Simulation summary

Crystal & Symmetry & Functional & Result \\
\hline
CoCr3(PO4)4 & Pm & r2SCAN+U & 11 component of the elastic stiffness tensor in Voigt notation 169 GPa; 12 component of the elastic stiffness tensor in Voigt notation 31.9 GPa; 13 component of the elastic stiffness tensor in Voigt notation 62.5 GPa; 22 component of the elastic stiffness tensor in Voigt notation 175 GPa; 23 component of the elastic stiffness tensor in Voigt notation 18.6 GPa; 33 component of the elastic stiffness tensor in Voigt notation 188 GPa \\
Ca4P8Sr & C2/m, monoclinic & r2SCAN & 44 component of the elastic stiffness tensor in Voigt notation 36.1 GPa; 55 component of the elastic stiffness tensor in Voigt notation 46.2 GPa; 66 component of the elastic stiffness tensor in Voigt notation 38.7 GPa; 15 component of the elastic stiffness tensor in Voigt notation -9.1 GPa; 25 component of the elastic stiffness tensor in Voigt notation 9.7 GPa; 35 component of the elastic stiffness tensor in Voigt notation -1.5 GPa \\
monoclinic AlGaO3 & C2/m, monoclinic & r2SCAN & 44 component of the elastic stiffness tensor in Voigt notation 69.4 GPa; 55 component of the elastic stiffness tensor in Voigt notation 94.8 GPa; 66 component of the elastic stiffness tensor in Voigt notation 117 GPa; 15 component of the elastic stiffness tensor in Voigt notation -20.3 GPa; 25 component of the elastic stiffness tensor in Voigt notation 16.5 GPa; 35 component of the elastic stiffness tensor in Voigt notation 13.9 GPa \\
BCl3 (trichloroborane) & P6_3/m, hexagonal & r2SCAN+rVV10 & 11 component of the elastic stiffness tensor in Voigt notation 18.5 GPa; 12 component of the elastic stiffness tensor in Voigt notation 3.1 GPa; 13 component of the elastic stiffness tensor in Voigt notation 4.1 GPa; 33 component of the elastic stiffness tensor in Voigt notation 14.0 GPa; 44 component of the elastic stiffness tensor in Voigt notation 3.3 GPa \\
FeP4Ru & P2/m, monoclinic & r2SCAN & 46 component of the elastic stiffness tensor in Voigt notation -6.9 GPa \\
Ca2MgAu3Ga4 & P-4m2 & r2SCAN & 11 component of the elastic stiffness tensor in Voigt notation 83.0 GPa; 12 component of the elastic stiffness tensor in Voigt notation 64.8 GPa; 13 component of the elastic stiffness tensor in Voigt notation 69.2 GPa; 33 component of the elastic stiffness tensor in Voigt notation 113 GPa; 44 component of the elastic stiffness tensor in Voigt notation 31.2 GPa; 66 component of the elastic stiffness tensor in Voigt notation 31.8 GPa \\
ScHfNi2Ga4 & Amm2 & r2SCAN & 44 component of the elastic stiffness tensor in Voigt notation 65.2 GPa; 55 component of the elastic stiffness tensor in Voigt notation 89.7 GPa; 66 component of the elastic stiffness tensor in Voigt notation 124 GPa \\
C12H26Cl4N2O2Pt & P-1, triclinic & r2SCAN+rVV10 & 45 component of the elastic stiffness tensor in Voigt notation 0.4 GPa; 46 component of the elastic stiffness tensor in Voigt notation 1.3 GPa; 56 component of the elastic stiffness tensor in Voigt notation 0.6 GPa \\
F2Fe2O & C2/c, monoclinic & r2SCAN+U & 11 component of the elastic stiffness tensor in Voigt notation 169 GPa; 12 component of the elastic stiffness tensor in Voigt notation 115 GPa; 13 component of the elastic stiffness tensor in Voigt notation 97.9 GPa; 22 component of the elastic stiffness tensor in Voigt notation 168 GPa; 23 component of the elastic stiffness tensor in Voigt notation 91.7 GPa; 33 component of the elastic stiffness tensor in Voigt notation 131 GPa \\
Cu5Pd & Cmmm, orthorhombic & r2SCAN & 11 component of the elastic stiffness tensor in Voigt notation 210 GPa; 12 component of the elastic stiffness tensor in Voigt notation 145 GPa; 13 component of the elastic stiffness tensor in Voigt notation 146 GPa; 22 component of the elastic stiffness tensor in Voigt notation 202 GPa; 23 component of the elastic stiffness tensor in Voigt notation 152 GPa; 33 component of the elastic stiffness tensor in Voigt notation 206 GPa \\
Ir2La6PdRh & R3, rhombohedral & r2SCAN & 15 component of the elastic stiffness tensor in Voigt notation 1.6 GPa \\
IrRu5Sc6 & Immm, orthorhombic & r2SCAN & 44 component of the elastic stiffness tensor in Voigt notation 50.6 GPa; 55 component of the elastic stiffness tensor in Voigt notation 90.2 GPa; 66 component of the elastic stiffness tensor in Voigt notation 50.9 GPa \\
Magnéli phase O17Ti9 & - & r2SCAN+U & 24 component of the elastic stiffness tensor in Voigt notation 15.0 GPa; 25 component of the elastic stiffness tensor in Voigt notation 8.2 GPa; 26 component of the elastic stiffness tensor in Voigt notation -4.6 GPa; 34 component of the elastic stiffness tensor in Voigt notation 11.5 GPa; 35 component of the elastic stiffness tensor in Voigt notation 4.5 GPa; 36 component of the elastic stiffness tensor in Voigt notation 18.7 GPa \\
CoO6Pt2 & P-31m, trigonal & r2SCAN+U & 11 component of the elastic stiffness tensor in Voigt notation 323 GPa; 12 component of the elastic stiffness tensor in Voigt notation 143 GPa; 13 component of the elastic stiffness tensor in Voigt notation 117 GPa; 33 component of the elastic stiffness tensor in Voigt notation 164 GPa; 44 component of the elastic stiffness tensor in Voigt notation 74.5 GPa; 15 component of the elastic stiffness tensor in Voigt notation -26.8 GPa \\
Co3Ir3Ta2 & Pmmm, orthorhombic & r2SCAN & 11 component of the elastic stiffness tensor in Voigt notation 339 GPa; 12 component of the elastic stiffness tensor in Voigt notation 183 GPa; 13 component of the elastic stiffness tensor in Voigt notation 207 GPa; 22 component of the elastic stiffness tensor in Voigt notation 384 GPa; 23 component of the elastic stiffness tensor in Voigt notation 232 GPa; 33 component of the elastic stiffness tensor in Voigt notation 414 GPa \\
CoIrO6Sr3 & C2/c, monoclinic & r2SCAN+U & 44 component of the elastic stiffness tensor in Voigt notation 55.0 GPa; 55 component of the elastic stiffness tensor in Voigt notation 69.3 GPa; 66 component of the elastic stiffness tensor in Voigt notation 33.0 GPa; 15 component of the elastic stiffness tensor in Voigt notation 10.3 GPa; 25 component of the elastic stiffness tensor in Voigt notation -12.5 GPa; 35 component of the elastic stiffness tensor in Voigt notation 1.2 GPa \\
CaMn3O5 & P2_1/m, monoclinic & r2SCAN+U & 46 component of the elastic stiffness tensor in Voigt notation -5.8 GPa \\
B2CaH13N3 & P2_1/c, monoclinic & r2SCAN+rVV10 & 44 component of the elastic stiffness tensor in Voigt notation 5.6 GPa; 55 component of the elastic stiffness tensor in Voigt notation 7.8 GPa; 66 component of the elastic stiffness tensor in Voigt notation 8.6 GPa; 15 component of the elastic stiffness tensor in Voigt notation 0.2 GPa; 25 component of the elastic stiffness tensor in Voigt notation 1.7 GPa; 35 component of the elastic stiffness tensor in Voigt notation 0.3 GPa \\
AgBiP2S6 & P-1, triclinic & r2SCAN+rVV10 & 44 component of the elastic stiffness tensor in Voigt notation 23.5 GPa; 55 component of the elastic stiffness tensor in Voigt notation 20.4 GPa; 66 component of the elastic stiffness tensor in Voigt notation 13.6 GPa; 14 component of the elastic stiffness tensor in Voigt notation 8.0 GPa; 15 component of the elastic stiffness tensor in Voigt notation 0.3 GPa; 16 component of the elastic stiffness tensor in Voigt notation -0.5 GPa \\
Al2FeMn & P4/mmm, tetragonal & r2SCAN & 11 component of the elastic stiffness tensor in Voigt notation 176 GPa; 12 component of the elastic stiffness tensor in Voigt notation 110 GPa; 13 component of the elastic stiffness tensor in Voigt notation 87.7 GPa; 33 component of the elastic stiffness tensor in Voigt notation 160 GPa; 44 component of the elastic stiffness tensor in Voigt notation 117 GPa; 66 component of the elastic stiffness tensor in Voigt notation 137 GPa \\
FeB-type HfB & Pnma & r2SCAN & 11 component of the elastic stiffness tensor in Voigt notation 411 GPa; 12 component of the elastic stiffness tensor in Voigt notation 94.0 GPa; 13 component of the elastic stiffness tensor in Voigt notation 112 GPa; 22 component of the elastic stiffness tensor in Voigt notation 478 GPa; 23 component of the elastic stiffness tensor in Voigt notation 90.9 GPa; 33 component of the elastic stiffness tensor in Voigt notation 357 GPa \\
CuZr4Se4S4 & F-43m & r2SCAN & 11 component of the elastic stiffness tensor in Voigt notation 99.1 GPa; 12 component of the elastic stiffness tensor in Voigt notation 46.5 GPa; 44 component of the elastic stiffness tensor in Voigt notation 38.2 GPa \\
MoO2Te & P-1, triclinic & r2SCAN+U & 45 component of the elastic stiffness tensor in Voigt notation -12.5 GPa; 46 component of the elastic stiffness tensor in Voigt notation -0.3 GPa; 56 component of the elastic stiffness tensor in Voigt notation -1.1 GPa \\
Ag2NbF8 & C2/m & r2SCAN+rVV10 & 46 component of the elastic stiffness tensor in Voigt notation 1.5 GPa \\